## B2 IrAl, Sn substitutional on Ir, substitution level 1/16
SevenNet-0 (machine-learned potential) results
ΔE_sub: 2.6 eV

## La2Pd4Ga3Al (space group C222), Pt substituting for Pd (site 1 of 3), 1 in 12
DFT (PBEsol) results
ΔE_sub: -0.3 eV

## hexagonal Pt2B (space group P63/mmc, No. 194), Be substitutional on Pt, substitution level 1/16
r2SCAN meta-GGA results
ΔE_sub: 0.0 eV

## GeCu2O4 (space group C2/c), Zn substituting for Ge, 1 in 4
r2SCAN meta-GGA results
ΔE_sub: 2.9 eV

## triclinic In5AlP4Sb2 (space group P1, No. 1), Ge substitutional on P (site 2 of 4), substitution level 1/8
vdW-DF-C09 results
remark: doubtful: it includes the strain energy of another functional's geometry
ΔE_sub: 1.1 eV

## TaNbAsP (space group Cc), Si substituting for As (site 1 of 2), 1 in 8
DFT-LDA results
remark: doubtful: it includes the strain energy of another functional's geometry
ΔE_sub: 0.7 eV

## monoclinic Ga6N3As2Sb (space group Cm, No. 8), Sn substitutional on Ga (site 4 of 6), substitution level 1/18
HSE06 hybrid DFT results
remark: doubtful: it includes the strain energy of another functional's geometry
ΔE_sub: 0.4 eV

## monoclinic BaAu3Si (space group C2/m, No. 12), La substitutional on Ba, substitution level 1/6
MACE-MPA-0 (machine-learned potential) results
ΔE_sub: -0.1 eV

## La3Pt4 (space group R-3), Pd substituting for Pt (site 2 of 3), 1 in 16
HSE06 hybrid DFT results
ΔE_sub: 0.4 eV

## tetragonal Rh2PtNi (space group P4/mmm, No. 123), Co substitutional on Ni, substitution level 1/8
DFT (PBEsol) results
ΔE_sub: -0.1 eV

## monoclinic KLaTi2O6 (space group C2/m, No. 12), N substitutional on O (4-fold site), substitution level 1/18
r²SCAN+D3(BJ)-ATM results
ΔE_sub: 5.2 eV

## La3TiSb5 (space group P63/mcm), Ga substituting for Sb (8-fold site), 1 in 20
r2SCAN meta-GGA results
ΔE_sub: 1.4 eV